Calculated properties

According to HSE06, a (100) film of ScIn4N5 (about 7 Å thick ({310} on the underlying cubic axes), with Al for the outermost In) has a calculated minimum direct energy gap of 1.742 eV.

At the r2SCAN level, a calcium-on-lutetium substitution in lutetium fluoride in Pm3̄m (substitution level 1/8) shows a total spin moment per cell of 1 μB and a maximum local spin moment of 0.130 μB.

According to vdW-DF-cx, a (101̄0) slab of MgYNi₂Si₂ in P3̄m1 (slab thickness = 7.0 Å) has a work function Φ of 4.4 eV.

According to r2SCAN, a neutral gold vacancy in MgYAu₂ in P4/mmm (periodic cell with 32 atoms) has a largest host-atom relaxation distance of 0.194 Å.

At the LDA level, the (010) surface of Ti6RuCu5 in Cmm2 (13.1 Å film) shows a work function Φ of 4.0 eV.

According to HSE12, Ca₄PdN₂ in Cmcm has a calculated max. energy gap near EF of 0.739 eV and a calculated HOMO-LUMO gap of 0.739 eV.

At the r2SCAN+rVV10 level, InGaTe₃ in P2₁/c shows a calculated minimum direct energy gap of 0.839 eV.

According to EV93, a niobium-on-vanadium substitution (9-fold site) in SrV₃O₇ in Pmmn (substitution level 1/12) has a total spin moment per cell of 12 μB and a maximum local spin moment of 1.052 μB.

According to PET-MAD-S 1.6 (machine-learned potential), a (100) slab of Pb₄CdS₅ in Immm (slab thickness = 6.1 Å) has a surface energy σ of 0.7 J m⁻².

According to PBEsol, W4MoO12 in I4/mmm has a density of states within about 0.4 eV of the Fermi energy of 0.378 states/eV per atom, a spin polarisation of the electronic states near the Fermi level of -12.67 % and a maximum local spin moment of 0.925 μB.

At the r2SCAN level, Co₃RuCu₂Al₆ in I4mm shows a D_calc of 6.448 g/cm³, a mean nearest-neighbor separation of 2.486 Å, a cell parameter a of 4.065 Å, a unit cell dimension c of 17.67 Å, a mean Ru–neighbor distance (14 nearest neighbors) of 2.668 Å and a mean Co–neighbor distance (14 nearest neighbors) of 2.657 Å.

According to r2SCAN+D3(BJ), a vanadium-on-copper substitution in cupric oxide in P4₂/mmc (substitution level 1/16) has a spin polarisation of the electronic states near the Fermi level of 23.68 %, a total spin moment per cell of 1.483 μB and a maximum local spin moment of 1.376 μB.

At the HSE06 level, Ca₄As₇P in Cm (remark: doubtful: it includes the strain energy of another functional's geometry) shows a formation energy of -0.8 eV per atom.

At the LDA (VWN) level, a (0001) slab of 1T-Li₂NiO₂ (slab thickness = 14.8 Å) shows a net magnetic moment μ of 0.4 Bohr magnetons per atom.

According to r2SCAN+D3(BJ), a neutral antimony vacancy (site 2 of 3) in InSb₃S₂Te₄ in P1 (periodic cell with 30 atoms) has a calculated max. energy gap near EF of 0.485 eV and a calculated HOMO-LUMO gap of 0.000 eV.

According to r2SCAN, a (110) slab of LaYNiCu in F4̄3m (slab thickness = 7.3 Å) has a surface energy σ of 1.0 J m⁻².

At the SCAN+rVV10 level, HfCoAl in P6̄2m shows a density of states within about 0.2 eV of the Fermi energy of 0.694 states/eV per atom.

According to vdW-DF3-opt1, a (001) slab of Sc₂CrC₂ in C2/m (slab thickness = 22.0 Å) (remark: doubtful: it includes the strain energy of another functional's geometry) has a surface energy σ of 2.3 J m⁻².

According to r2SCAN+D3(BJ), a two-dimensional (2D) nanosheet of HfSbTe₄ in C2/m (N = 2 layers) has a work function Φ of 5.3 eV.

According to HSE06, TaSiC2 in P-4m2 has a density of states within about 0.4 eV of the Fermi energy of 0.204 states/eV per atom.

At the r2SCAN+D3(BJ) level, the (100) surface of Ba5O4 in I4/m (8.7 Å film) shows a surface energy σ of 0.5 J m⁻².

At the LAK level, CdAt2 in R-3m shows a hole eff. mass (directional harmonic avg.) of 0.730 mₑ.

At the HISS level, a mercury-on-cadmium substitution in a sheet of cadmium iodide (substitution level 1/16) shows a calculated max. energy gap near EF of 3.210 eV and a calculated HOMO-LUMO gap of 3.210 eV.

At the PBEsol+DMFT level, a (001) slab of NbSeI in F4̄3m (slab thickness = 10.7 Å) shows a largest persistent d-electron local moment in the paramagnet of 0.082 μB and a largest instantaneous d-shell magnetic moment of 1.650 μB.

According to AM05, a (101) slab of PtAuSn₄ in P4/mmm (slab thickness = 7.6 Å) (remark: doubtful: it includes the strain energy of another functional's geometry) has a surface energy σ of 0.5 J m⁻².

According to PBEsol, a tantalum-on-titanium substitution in titanium disilicide in C2/c (substitution level 1/10) has a substitutional energy of 0.8 eV.

According to HSE06, the (100) surface of LaRuGe in P4/nmm (17.2 Å film) has a calculated band gap of 0.0 eV.

At the SOGGA11 level, SrHg₂In₂ in I4/mmm shows a density of states within about 0.4 eV of the Fermi energy of 0.383 states/eV per atom.

At the r2SCAN level, an antimony-on-tin substitution in SrCaPd₄Sn₂ in P6̄m2 (substitution level 1/8) shows a density of states within about 0.4 eV of the Fermi energy of 0.470 states/eV per atom.

At the HISS level, Sc2Pd2Ga in Immm shows a density of states within about 0.2 eV of the Fermi energy of 0.425 states/eV per atom.

According to r2SCAN, a neutral copper vacancy in chalcopyrite copper gallium telluride (32-atom cell, chemical potentials of the pure elements) has a formation energy of 0.4 eV.

At the r2SCAN level, a (100) slab of HfTi₂C in Cmmm (slab thickness = 4.6 Å) shows a surface energy σ of 2.0 J m⁻².